DFT results

r2SCAN on HSE06 geometries gives C on N's site next to Si on Al's site in wurtzite AlN in P63mc (charge +1, spin 1/2, about Cs symmetry, nucleus: Al with 3 N at 1.86 to 1.87 Å and 1 C at 2.11 Å, 2.11 Å from the atom with the most spin) (remark: the isotropic part lacks core polarization) an isotropic component of the aluminum-27 hyperfine interaction of 18.8 MHz and a b(²⁷Al) = (A∥ − A_iso)/2 of 14.7 MHz.